Computed values

Task: estimate the DFT (r2SCAN) result for EuAgIn intermetallic [Imm2].
Answer: magnetic moment per atom 0.00 Bohr magnetons per atom

Q: What does DFT (r2SCAN) give for Co₃Ni intermetallic [Pmmn]?
A: The principal component of the electric field gradient at the nickel site is -0.35 ×10²¹ V/m², the nickel electric field gradient (EFG) asymmetry parameter is 0.84, the modulus of the nickel nuclear quadrupole coupling e²Qq/h is 1.39 MHz and the highest-frequency Ni NQR line is 0.773 MHz.